First-principles data

HSE06 on r²SCAN geometries predicts that an H atom (neighbours Zn at 1.76 Å (which has 3 O), In at 1.91 Å (4 O); nearest O at 2.64 and 2.75 Å) at an O vacancy holding two H (charge +2; as one H on metal and a hydroxyl; the missing O was bonded to 1 In, 1 Ga and 1 Zn; nearest metals Zn at 1.9 Å, In at 2.1 Å, Ga at 2.7 Å, Zn at 3.4 Å and Zn at 3.4 Å) in low-density a-InGaZnO4 (ρ = 5.53 g/cm³) (remark: such values missed their lab check, which had only other elements; a learned potential made the glass) has a ²H C_Q of 0.054 MHz and a quadrupolar asymmetry parameter η_Q of 0.30.